Simulation summary

Within r2SCAN + T-matrix and Boltzmann transport, C-site Nb (NbC) in 4H-silicon carbide (4H polytype, quasi-cubic (k) C site, charge +2, 1 unpaired electron, Nb relaxed off the site, no free-carrier scattering, averaged over directions) (remark: this method missed its lab check on dopants that give free carriers; the defect's scattering is probably a little low; leaves out scattering by the defect's spin or reorientation) is found to have a defect density required to reduce the lattice thermal conductivity by 10% at room temperature of 1.4e+18 cm^-3 and a defect density required to reduce the lattice thermal conductivity by 50% at room temperature of 2.8e+19 cm^-3.
Within r2SCAN-D4//PBE0-D3(BJ), the gas-phase reaction B(SiH3)Cl2 → BCl2 + SiH3 (remark: not checked against measurements) is found to have an enthalpy of bond dissociation at 298 K of 327.7 kJ/mol.
A H–vacancy defect pair (H_i–V_Si) in β-silicon nitride (charge -3, Cs symmetry, local vibrational mode: the 2nd highest of 2 found about its light atoms, a bend or wag of H across its bond to N) was studied in HSE06 at r2SCAN's lattice, where its ν_harm equals 1207 cm-1.
Within LAK on r2SCAN geometries, an In atom (bonded to 4 O; 2.91 Å from the defect) at interstitial H (charge -1; as a hydroxyl; nearest metals Zn at 2.4 Å, In at 2.6 Å, In at 2.6 Å, In at 2.9 Å and Zn at 3.2 Å) in underdense amorphous InGaZnO4 of density 4.75 g/cm³ (remark: such values missed their lab check, which had only other elements; a learned potential made the glass; it may ionize in a larger cell; metals trap two of the electrons, and in HSE06 such forms are almost never as stable as charge +1; the sign means little, as η is near 1) is found to have a nuclear quadrupole interaction constant C_Q(¹¹⁵In) of 190 MHz.
Interstitial Ta diffusion in gallium nitride (GaN) (path: the lowest for long-range travel within one plane, charge +2) was studied in HSE06 (remark: not checked against measurements), where its Em equals 1.28 eV.
P42/nmc tetragonal Hf0.5Zr0.5O2, Sc on 6.25% of cation sites, compensating O vacancies on 1.56% of O sites (clamped to the polar phase's (111) plane at -2% biaxial strain, in its own lowest orientation, one quasi-random Hf15Zr15Sc2O63 cell) was studied in r2SCAN+rVV10 (remark: this method missed its lab check; the tetragonal cell is distorted, and is tetragonal only on average), where its total energy difference with respect to the Pca2_1 ferroelectric film equals 13.7 meV per formula unit.
a Zn monomer on Mo(110) was studied in PBEsol (remark: the same calculation in r2SCAN+rVV10 missed its lab check on barriers), where its lowest-barrier direction's hop activation energy equals 0.244 eV.
Within PBE0-D3(BJ), the gas-phase reaction IrCp(CO)(SMe2) → IrCp(CO) + Me2S is found to have an Ir-S internuclear distance to the outgoing ligand in the undissociated reactant of 2.249 Å, a total Mayer-Wiberg bond order to the leaving ligand of 0.61, a relaxed bond force constant k_relaxed for the bond that dissociates of 212 N/m, a total Bader charge of the departing ligand in the reactant complex of 0.18 e and an unrelaxed electronic dissociation energy of 236 kJ/mol.
Within ωB97M-V//ωB97X-D3(BJ), the gas-phase dissociative ionization e⁻ + NEtMe2 → CH3N(CH2)CH2CH3 + H⁺ + 2 e⁻ (parent molecule: ethyldimethylamine) is found to have a thermodynamic threshold energy at 0 K of 17.32 eV.
La on Hf's site in monoclinic HfO2 (P21/c) (charge 0, spin 1/2, about C1 symmetry, nucleus: Hf with 7 O at 2.00 to 2.30 Å, 2.1 Å from the atom with the most spin) was studied in r2SCAN on HSE06 geometries, where its spin density integrated over the atom's Voronoi cell equals -0.012 electrons.
One impact of a neutral 6.8 eV Xe atom on clean Pt(111) (incident at 30° from the normal, on a line that passes 2.00 Å from Pt at the top and 1.15 Å from Pt at the top, slab at 0 K) was studied in r2SCAN molecular dynamics (remark: not checked against measurements; one trajectory, not a mean), where its number of slab bonds that remain broken equals 0.00.
A C atom (in C3H6O2; bonded to 3 H and C) of reacted EtCOOH (inserted into a surface Si-Si bond) on Si(100)-(2×1) with the dangling bond of every dimer atom saturated by one Cl (coverage 0.85 per nm²) was studied in HSE06 ΔSCF on r2SCAN+rVV10 geometries (remark: other products may be lower), where its carbon 1s ionisation energy referred to the adsorbate-free surface's vacuum level after calibration against a single measured line equals 290.25 eV.
the gas-phase reaction MoO2Br2 + SiH(OSiH3)3 → MoO2(Si(OSiH3)3)Br + HBr (second reactant: a molecular model of a hydride; surface modeled: silica) was studied in r2SCAN-D4//ωB97X-D3(BJ) (remark: not checked against measurements; another of the model's groups binds in the highest saddle, which may lie too low), where its activation enthalpy ΔH‡ at 298 K for the singlet pathway from isolated reactants equals 149.0 kJ/mol.
amorphous InGaZnO with metal composition In:Ga:Zn = 1:3:2 in atomic ratio was studied in r2SCAN (remark: a learned potential made the glass; this method's gaps are too narrow, to judge by measurements; larger cells give narrower gaps), where its calculated Eg (incl. band tails) equals 1.67 eV.
Within r2SCAN, O vacancy with added N near the amorphous Al2O3/amorphous InGaZnO4 interface (5.1 Å into the amorphous Al2O3 from interface 2) (remark: one site in one model; a metastable level in HSE06; includes a wider rearrangement of the stack; the same calculation in HSE06 missed its lab check) is found to have a (+3/+2) charge transition level above the a-InGaZnO4 VBM of 0.80 eV.
Si-alloyed polar Pca2₁ HfO2 with Si on 6.25% of cation sites ((111) film at +2% biaxial strain, one quasi-random Hf30Si2O64 cell, uniform polarization reversal with the polar and spacer layers swapping roles) was studied in r2SCAN+rVV10 (remark: not checked against measurements; the polar phase is strongly distorted; another path to the same state is lower), where its polarisation switching barrier equals 23.4 meV per formula unit.